revTPSS run on AuScZn2 (Fm-3m) finished: V/N = 15.5 Å3/atom